β-Si3N4 (0001) facet functionalized with NH2 at 6.0/nm² and NH at 6.0/nm², surface N atom (bonded to 2 H and Si, and to Nb of the adsorbate; donating an H bond to N; 0.1 Å above the adsorbate-free surface's top heavy atom) beside intact adsorbed NbCl5, surface coverage 0.67 nm⁻²
functional: PBEsol ΔSCF on r²SCAN+rVV10 geometries
remark: its lab check passed, but had no case like this
N 1s BE (vs. E_vac of the adsorbate-free surface, one-point calibration to experiment): 402.64 eV
N 1s relative binding energy (substrate line set to zero): 2.09 eV

low-cristobalite SiO2 (101) facet terminated by single silanols at 4.9/nm², N atom (bonded to 2 C and Ga) of intact adsorbed Ga(NMe2)3, surface coverage 0.61 nm⁻²
functional: PBEsol ΔSCF on r²SCAN+rVV10 geometries
remark: its lab check passed, but had no case like this; at best metastable, as a reacted form is lower
N 1s BE (vs. E_vac of the adsorbate-free surface, one-point calibration to experiment): 403.84 eV